{"compound": "W4AlSe8", "space_group": "F-43m", "method": "r²SCAN", "electron effective mass m_n* (density of states) [m₀]": 2.2, "effective density of states in the conduction band at room temperature [per cm³]": 8.2e+19, "energy separation to the next conduction band of the same spin [eV]": 1.23, "separation between the spin-up and spin-down conduction band minima [eV]": 1.01, "hole mass [m₀]": 8.6, "valence-band density-of-states effective mass [m₀]": 8.2}
{"compound": "CrScMgS4", "space_group": "Imma", "method": "r²SCAN", "electron effective mass m_n* (density of states) [m₀]": 1.6, "effective density of states in the conduction band at room temperature [per cm³]": 4.8e+19, "energy separation to the next conduction band of the same spin [eV]": 0.00, "hole mass [m₀]": 1.4, "valence-band density-of-states effective mass [m₀]": 2.1, "valence band effective density of states N_v at room temperature [per cm³]": 7.5e+19}
{"compound": "C4H12ORe", "space_group": "C2/c", "method": "r2SCAN+rVV10", "electron effective mass m_n* (density of states) [m₀]": 18, "effective density of states in the conduction band at room temperature [per cm³]": 1.9e+21, "energy separation to the next conduction band of the same spin [eV]": 0.00, "hole mass [m₀]": 24, "valence-band density-of-states effective mass [m₀]": 14, "valence band effective density of states N_v at room temperature [per cm³]": 1.3e+21}
{"compound": "Gd2H4Te", "space_group": "R-3m", "method": "r²SCAN", "electron effective mass m_n* (density of states) [m₀]": 3.1, "effective density of states in the conduction band at room temperature [per cm³]": 1.4e+20, "energy separation to the next conduction band of the same spin [eV]": 0.14, "hole mass [m₀]": 0.54, "valence-band density-of-states effective mass [m₀]": 1.6, "valence band effective density of states N_v at room temperature [per cm³]": 5.1e+19}
{"compound": "CdReO4Cl", "space_group": "C2/m", "method": "r²SCAN", "electron effective mass m_n* (density of states) [m₀]": 6.7, "effective density of states in the conduction band at room temperature [per cm³]": 4.3e+20, "energy offset of the second conduction band from the first [eV]": 0.14, "hole mass [m₀]": 6.9, "valence-band density-of-states effective mass [m₀]": 7.6, "valence band effective density of states N_v at room temperature [per cm³]": 5.2e+20}
{"compound": "ScRbGeS3", "space_group": "P2_1/m", "method": "r2SCAN+rVV10", "electron effective mass m_n* (density of states) [m₀]": 1.2, "effective density of states in the conduction band at room temperature [per cm³]": 3.1e+19, "energy offset of the second conduction band from the first [eV]": 0.10, "hole mass [m₀]": 1.2, "valence-band density-of-states effective mass [m₀]": 3.9, "valence band effective density of states N_v at room temperature [per cm³]": 1.9e+20}
{"compound": "Rb2PH", "space_group": "Pnma", "method": "r2SCAN+rVV10", "electron effective mass m_n* (density of states) [m₀]": 0.33, "effective density of states in the conduction band at room temperature [per cm³]": 4.7e+18, "energy offset of the second conduction band from the first [eV]": 0.60, "hole mass [m₀]": 3.7, "valence-band density-of-states effective mass [m₀]": 8.1, "valence band effective density of states N_v at room temperature [per cm³]": 5.8e+20}
{"compound": "FeGeSe", "space_group": "P2_1/c", "method": "r²SCAN", "electron effective mass m_n* (density of states) [m₀]": 2.7, "effective density of states in the conduction band at room temperature [per cm³]": 1.1e+20, "energy offset of the second conduction band from the first [eV]": 0.26, "hole mass [m₀]": 3.1, "valence-band density-of-states effective mass [m₀]": 9.6, "valence band effective density of states N_v at room temperature [per cm³]": 7.5e+20}
{"compound": "GeSi15", "space_group": "P-1", "method": "r²SCAN", "electron effective mass m_n* (density of states) [m₀]": 1.1, "effective density of states in the conduction band at room temperature [per cm³]": 2.9e+19, "energy offset of the second conduction band from the first [eV]": 0.06, "hole mass [m₀]": 0.32, "valence-band density-of-states effective mass [m₀]": 1.1, "valence band effective density of states N_v at room temperature [per cm³]": 2.9e+19}
{"compound": "Al7Ca6O16F", "space_group": "I-42d", "method": "r²SCAN", "electron effective mass m_n* (density of states) [m₀]": 0.56, "effective density of states in the conduction band at room temperature [per cm³]": 1e+19, "energy offset of the second conduction band from the first [eV]": 1.15, "hole mass [m₀]": 8.6, "valence-band density-of-states effective mass [m₀]": 9.2, "valence band effective density of states N_v at room temperature [per cm³]": 7e+20}
{"compound": "InRbIBr", "space_group": "P4/mmm", "method": "r2SCAN+rVV10", "electron effective mass m_n* (density of states) [m₀]": 0.68, "effective density of states in the conduction band at room temperature [per cm³]": 1.4e+19, "energy offset of the second conduction band from the first [eV]": 0.62, "hole mass [m₀]": 0.34, "valence-band density-of-states effective mass [m₀]": 0.59, "valence band effective density of states N_v at room temperature [per cm³]": 1.1e+19}
{"compound": "SnRb2F8", "space_group": "C2/m", "method": "r²SCAN", "electron effective mass m_n* (density of states) [m₀]": 38, "effective density of states in the conduction band at room temperature [per cm³]": 6e+21, "energy offset of the second conduction band from the first [eV]": 2.78, "hole mass [m₀]": 13, "valence-band density-of-states effective mass [m₀]": 16, "valence band effective density of states N_v at room temperature [per cm³]": 1.6e+21}